Simulation summary

We ran DFT (r2SCAN) on MnFeCo2 [No. 123] and found that its D(E_F) is 0.321 per eV per atom.
When Mn3Co4Ge [I4/mmm] is calculated with DFT (r2SCAN), the D(E_F) is 0.626 per eV per atom.
When MnFeGa [No. 194] is calculated with DFT (r2SCAN), the D(E_F) is 0.218 per eV per atom.
When VMo2O6 [P42/mnm] is calculated with r²SCAN+U, the D(E_F) is 0.196 per eV per atom.